First-principles data

According to r²SCAN, Hg3Cd4S6Se (R3m) (P = 1 GPa) has a lowest q = 0 optical phonon frequency ν_opt (minus sign if imaginary) of 13.55 cm^-1.

According to SevenNet-0 (machine-learned potential), V2CGe (R-3m) has a lowest q = 0 optical phonon frequency ν_opt (minus sign if imaginary) of 115.1 cm^-1.

According to r²SCAN, two-layer pseudowollastonite (CaSiO3) (+2.4% strain along [001], no Poisson relaxation) has a lowest q = 0 optical phonon frequency ν_opt (minus sign if imaginary) of 71.73 cm^-1, a relative permittivity ε_r (electronic contribution, averaged over directions) of 2.701 and a direction-averaged n(0) of 1.644. Experimentally, unstrained CaSiO3 (pseudowollastonite, C2/c) has a refractive index of 1.611 (at 589 nm).

According to GGA-PBEsol, ZnN6 (C2) (uniaxially strained by +3% along [100]) has a lowest q = 0 optical phonon frequency ν_opt (minus sign if imaginary) of 59.51 cm^-1, a relative permittivity ε_r (electronic contribution, averaged over directions) of 3.078 and a direction-averaged n(0) of 1.754.

At the r²SCAN level, ordered ZnS0.4Se0.6 (Imm2) (+2.4% strain along [010], no Poisson relaxation) shows a lowest q = 0 optical phonon frequency ν_opt (minus sign if imaginary) of 58.41 cm^-1, a relative permittivity ε_r (electronic contribution, averaged over directions) of 6.035 and a direction-averaged n(0) of 2.457.

According to DFT-LDA, CdAu5 (P-62m) has a lowest q = 0 optical phonon frequency ν_opt (minus sign if imaginary) of 61.81 cm^-1.

According to GGA-PBEsol, InNiGe (F-43m) has a lowest q = 0 optical phonon frequency ν_opt (minus sign if imaginary) of 150.0 cm^-1, a λ of 0.373 and an electron mean free path (EMFP) at 300 K of 11.88 nm.

At the GGA-PBEsol level, Zn3AsCl2I (Pm) (at the lattice parameters of Zn3PCl2I) shows a lowest q = 0 optical phonon frequency ν_opt (minus sign if imaginary) of 41.13 cm^-1.

At the PET-OMat-S (machine-learned potential) level, SrCa2F6 (P-31m) (-0.8% biaxial strain in the (0001) plane) shows a lowest q = 0 optical phonon frequency ν_opt (minus sign if imaginary) of 88.14 cm^-1.

At the r²SCAN level, Sc2S3 (R-3) (at 2 GPa) shows a lowest q = 0 optical phonon frequency ν_opt (minus sign if imaginary) of 131.6 cm^-1, a relative permittivity ε_r (electronic contribution, averaged over directions) of 7.106, a direction-averaged n(0) of 2.666 and a Δn (n_e − n_o) of -0.120.

At the HSE level, L12 Pd3Ti shows a lowest q = 0 optical phonon frequency ν_opt (minus sign if imaginary) of 130.4 cm^-1.

At the PET-OMAD-S (machine-learned potential) level, GaIn2La3 (P-3m1) (+1.5% strain along [11-20], no Poisson relaxation) shows a lowest q = 0 optical phonon frequency ν_opt (minus sign if imaginary) of 37.09 cm^-1.